Calculated properties

[WC] orthorhombic Ti3CN2 [Immm, #71]: mean density of states in a window of roughly ±0.2 eV centred on EF = 0.360 states/eV per atom
[GGA-PBEsol] tetragonal Co8BN [P-42m, #111]: mean density of states in a window of roughly ±0.2 eV centred on EF = 1.030 states/eV per atom, spin polarization ratio near the Fermi energy = -55.11 %, max. atomic spin moment ms = 1.212 μB
[LDA] orthorhombic Sn2SbBr [Amm2, #38], at 1.5 GPa: mean density of states in a window of roughly ±0.2 eV centred on EF = 0.318 states/eV per atom, average Fermi velocity = 5.989 10⁵ m/s
[revPBE] Li3Cd [Fm-3m]: mean density of states in a window of roughly ±0.2 eV centred on EF = 0.476 states/eV per atom, average Fermi velocity = 7.585 10⁵ m/s, polycrystalline shear modulus in the Voigt-Reuss-Hill approximation = 8.13 GPa, isotropic Young's modulus in the Voigt–Reuss–Hill (VRH) scheme = 21.64 GPa, stiffness matrix element C11 = 23.92 GPa, stiffness matrix element C12 = 20.01 GPa
[rev-vdW-DF2] α-MnS [Fm-3m] (remark: not the ground state): mean density of states in a window of roughly ±0.2 eV centred on EF = 0.620 states/eV per atom, average Fermi velocity = 5.467 10⁵ m/s, spin polarization ratio near the Fermi energy = -19.05 %, max. atomic spin moment ms = 3.920 μB [measured: ordered moment 5 μB (α, for Mn, 4.2 K)]
[GGA-PBEsol] IrCo2 [P-3m1], -0.8% biaxial strain in the (0001) plane: mean density of states in a window of roughly ±0.2 eV centred on EF = 0.940 states/eV per atom, spin polarization ratio near the Fermi energy = -19.08 %, max. atomic spin moment ms = 1.641 μB, elastic strain energy = 2.992 meV per atom, mean in-plane normal stress in the tension-positive convention = -4.979 GPa
[r2SCAN+rVV10] rhombohedral CdSnP2 [R3m, #160], [0001] axis strained uniaxially by +1.5%: mean density of states in a window of roughly ±0.2 eV centred on EF = 0.098 states/eV per atom
[vdW-DF-C09] rhombohedral TaS2 [R-3m, #166], -0.5% (0001) biaxial strain: mean density of states in a window of roughly ±0.2 eV centred on EF = 0.471 states/eV per atom, elastic strain energy = 0.547 meV per atom, mean in-plane normal stress in the tension-positive convention = -1.052 GPa